glassy Ga<sub>2</sub>O<sub>3</sub>, Ga atom (bonded to 5 O; 2.39 Å from the defect) at an O vacancy holding two H (charge 0; as two H on metals; the missing O was bonded to 3 Ga; nearest metals Ga at 1.8 Å, Ga at 1.9 Å, Ga at 2.0 Å, Ga at 2.8 Å and Ga at 3.2 Å) / LAK on r²SCAN geometries (remark: such values missed their lab check; a learned potential made the glass) / gallium-71 quadrupolar coupling C_Q -17.4 MHz
amorphous In-Ga oxide (In:Ga = 1:2), Ga atom (bonded to 4 O at 1.81 to 1.88 Å), defect-free, quenched sample 3 / LAK on r²SCAN geometries (remark: such values missed their lab check; a learned potential made the glass) / gallium-71 quadrupolar coupling C_Q 11.2 MHz
indium gallium oxide (amorphous, 1 In per 1 Ga), Ga atom (neighbours O at 1.81, 1.84, 1.88 and 1.89 Å; nearest metal Ga at 3.18 Å; 2.4 Å from the defect) at interstitial H (charge +1; as a hydroxyl; nearest metals Ga at 2.4 Å, Ga at 2.7 Å, In at 2.8 Å, In at 2.8 Å and In at 2.8 Å) / HSE06 on r²SCAN geometries (remark: such values missed their lab check; a learned potential made the glass) / gallium-71 quadrupolar coupling C_Q -16.2 MHz / electric field gradient asymmetry parameter 0.32
amorphous InGaZnO4, Ga atom (bonded to 4 O; 3.77 Å from the defect) at an O vacancy (charge +2; the missing O was bonded to 1 In, 1 Ga and 2 Zn; nearest metals Zn at 1.9 Å, Ga at 2.0 Å, Zn at 2.4 Å, In at 2.5 Å and Ga at 3.2 Å) / HSE06 on r²SCAN geometries (remark: such values missed their lab check; a learned potential made the glass) / gallium-71 quadrupolar coupling C_Q -11.9 MHz
gallium zinc oxide (amorphous, 2 Ga per 1 Zn), Ga atom (bonded to 5 O at 1.86 to 1.97 Å), pristine, quenched model 6 / LAK on r²SCAN geometries (remark: such values missed their lab check; a learned potential made the glass) / gallium-71 quadrupolar coupling C_Q -4.5 MHz
amorphous In-Ga oxide (In:Ga = 1:5), Ga atom (bonded to 4 O at 1.78 to 1.88 Å), defect-free, quenched sample 6 / r²SCAN with semicore states (remark: such values missed their lab check; a learned potential made the glass) / gallium-71 quadrupolar coupling C_Q -17.7 MHz
amorphous indium gallium zinc oxide with an atomic ratio of In:Ga:Zn = 1:1:2, Ga atom (bonded to 4 O; 3.13 Å from the defect) at an O vacancy (charge 0; the missing O was bonded to 1 In, 1 Ga and 2 Zn; nearest metals Ga at 1.6 Å, In at 1.6 Å, Zn at 2.7 Å, Zn at 2.9 Å and Ga at 3.1 Å) / HSE06 on r²SCAN geometries (remark: such values missed their lab check; a learned potential made the glass) / gallium-71 quadrupolar coupling C_Q 22.9 MHz
amorphous indium gallium zinc oxide with an atomic ratio of In:Ga:Zn = 1:4:1, Ga atom (bonded to 6 O at 1.92 to 2.12 Å), pristine, quenched model 7 / r²SCAN with semicore states (remark: such values missed their lab check; a learned potential made the glass; the sign means little, as η is near 1) / gallium-71 quadrupolar coupling C_Q -9.8 MHz
indium gallium oxide (amorphous, 2 In per 1 Ga), Ga atom (bonded to 6 O at 1.93 to 2.30 Å), pristine, quenched model 8 / r²SCAN with semicore states (remark: such values missed their lab check; a learned potential made the glass) / gallium-71 quadrupolar coupling C_Q 22.6 MHz
amorphous In-Ga-Zn oxide (In:Ga:Zn = 3:2:1), Ga atom (bonded to 4 O; to 5 O without the defect; 2.97 Å from the defect) at interstitial H (charge -1; as a hydroxyl; nearest metals Ga at 2.3 Å, Zn at 2.6 Å, In at 2.7 Å, Ga at 2.7 Å and Ga at 3.0 Å) / HSE06 on r²SCAN geometries (remark: such values missed their lab check; a learned potential made the glass; it may ionize in a larger cell; metals trap two of the electrons, and in HSE06 such forms are almost never as stable as charge +1) / gallium-71 quadrupolar coupling C_Q 21.0 MHz
amorphous indium gallium zinc oxide with an atomic ratio of In:Ga:Zn = 3:1:1, Ga atom (bonded to 4 O; 3.56 Å from the defect) at an O vacancy holding one H (charge -1; as H on metal; the missing O was bonded to 4 In; nearest metals In at 2.2 Å, In at 2.3 Å, In at 2.5 Å, In at 2.6 Å and Ga at 3.5 Å) / LAK on r²SCAN geometries (remark: such values missed their lab check; a learned potential made the glass; it may ionize in a larger cell; metals trap two of the electrons, and in HSE06 such forms are almost never as stable as charge +1; the sign means little, as η is near 1) / gallium-71 quadrupolar coupling C_Q 24.9 MHz
gallium zinc oxide (amorphous, 5 Ga per 1 Zn), Ga atom (with a share of the trapped electrons; neighbours O at 1.87, 1.89 and 1.95 Å; nearest metal Ga at 2.39 Å; 4.68 Å from the defect) at interstitial H (charge -1; as a hydroxyl; nearest metals Ga at 2.4 Å, Zn at 2.5 Å, Zn at 2.5 Å, Ga at 2.6 Å and Ga at 2.7 Å) / LAK on r²SCAN geometries (remark: such values missed their lab check; a learned potential made the glass; metals trap two of the electrons; includes a lasting rearrangement of the glass; the sign means little, as η is near 1) / gallium-71 quadrupolar coupling C_Q -21.2 MHz / electric field gradient asymmetry parameter 0.98